HSE06 hybrid DFT gives hexagonal TiNb3S6 in P6322, No. 182 a me* (lightest direction) of 0.64 m_0, an electron effective mass along the heaviest direction of 1.1 m_0, an electron effective mass for density of states calculations of 0.57 m_0, a CB effective density of states at 300 K of 1.1e+19 cm⁻³, a hole effective mass mh* of 0.23 m_0 and a hole effective mass along the lightest direction of 0.21 m_0.